Computed values

formula, symmetry, functional, result
MgCdTe2, Cm, r²SCAN+rVV10, distance to the next valence band 0.00 eV
CePbTeO₆, "P3̄1c, #163", DFT-r2SCAN, volume 15.8 Å³/atom